Computed values

amorphous GaZnO_x (Ga/Zn = 5/1), Ga atom (neighbours O at 1.82, 1.84 and 1.95 Å; H at 1.55 Å; nearest metal Ga at 3.12 Å; 1.55 Å from the defect) at an O vacancy holding one H (charge +1; as H on metal; the missing O was bonded to 3 Ga; nearest metals Ga at 1.8 Å, Ga at 2.1 Å, Ga at 2.9 Å, Ga at 3.1 Å and Ga at 3.7 Å) by HSE06 ΔSCF on r²SCAN geometries (remark: not checked against measurements; a learned potential made the glass; includes a lasting rearrangement of the glass; without the cell's charged background, about 0.2 eV higher per unit of positive charge) -> EB(Ga 2p) − ⟨EB(Ga 2p, defect-free film)⟩ -0.22 eV
amorphous In-Ga-Zn oxide (In:Ga:Zn = 1:4:1), Ga atom (neighbours O at 1.83, 1.89 and 1.94 Å; H at 1.52 Å; nearest metal Ga at 3.11 Å; 1.52 Å from the defect) at an O vacancy holding one H (charge -1; as H on metal; the missing O was bonded to 1 In and 2 Ga; nearest metals In at 1.7 Å, Ga at 1.9 Å, Ga at 1.9 Å, Ga at 3.2 Å and Ga at 3.6 Å) by LAK ΔSCF on r²SCAN geometries (remark: not checked against measurements; a learned potential made the glass; metals trap two of the electrons, and in HSE06 such forms are almost never as stable as charge +1; without the cell's charged background, about 0.2 eV higher per unit of positive charge) -> EB(Ga 2p) − ⟨EB(Ga 2p, defect-free film)⟩ -0.40 eV
AlN, Ge–Ga defect pair (Ge_{Al}–Ga_{Al}), charge -1, atom: Ga with 4 N at 1.94 to 1.96 Å, part of the defect by HSE06 ΔSCF on r²SCAN geometries (remark: such values missed their lab check, which had only other elements) -> ΔEB(Ga 2p) relative to Ga_Al (q = 0) -0.34 eV
amorphous InGaO_x (In/Ga = 1/2), Ga atom (with a share of the trapped electrons; neighbours O at 1.85, 1.88 and 1.88 Å; nearest metal In at 2.54 Å; 2.83 Å from the defect) at an O vacancy holding one H (charge -1; as H on metal; the missing O was bonded to 3 In and 1 Ga; nearest metals Ga at 1.8 Å, In at 2.2 Å, In at 2.4 Å, In at 2.7 Å and Ga at 2.8 Å) by LAK ΔSCF on r²SCAN geometries (remark: not checked against measurements; a learned potential made the glass; metals trap two of the electrons, and in HSE06 such forms are almost never as stable as charge +1; includes a lasting rearrangement of the glass; without the cell's charged background, about 0.2 eV higher per unit of positive charge) -> EB(Ga 2p) − ⟨EB(Ga 2p, defect-free film)⟩ -0.77 eV
amorphous multicomponent oxide with In, Ga and Zn cations in a mole ratio of 3:2:1, Ga atom (neighbours O at 1.82, 1.87 and 1.90 Å; H at 1.65 Å; nearest metal In at 3.23 Å; 1.65 Å from the defect) at an O vacancy holding two H (charge +2; as one H on metal and a hydroxyl; the missing O was bonded to 2 In, 1 Ga and 1 Zn; nearest metals Zn at 1.8 Å, Ga at 1.9 Å, In at 2.8 Å, In at 2.8 Å and In at 3.2 Å) by r²SCAN ΔSCF (remark: not checked against measurements; a learned potential made the glass; without the cell's charged background, about 0.2 eV higher per unit of positive charge) -> EB(Ga 2p) − ⟨EB(Ga 2p, defect-free film)⟩ 0.30 eV
amorphous GaZnO_x (Ga/Zn = 1/5), Ga atom (with a share of the trapped electrons; neighbours O at 1.88, 1.88 and 1.95 Å; nearest metal Ga at 2.50 Å; 1.79 Å from the defect) at an O vacancy with one H 2.3 Å away (charge -1; as H on metal; the missing O was bonded to 2 Ga and 1 Zn; the metals nearest to the vacant site are Ga at 1.6 Å, Ga at 1.8 Å, Zn at 2.5 Å, Zn at 2.9 Å and Zn at 3.3 Å) by r²SCAN ΔSCF (remark: not checked against measurements; a learned potential made the glass; metals trap two of the electrons, and in HSE06 such forms are almost never as stable as charge +1; without the cell's charged background, about 0.2 eV higher per unit of positive charge) -> EB(Ga 2p) − ⟨EB(Ga 2p, defect-free film)⟩ -0.36 eV